Simulation summary

crystal  space group  theory  absorption of a small sphere in water (400 to 700 nm) [μm²/μm³]  absorption of a small sphere in water (700 to 1350 nm) [μm²/μm³]
ordered Zr0.5Ti1.5Rh  P4mm  r2SCAN meta-GGA  12  3.9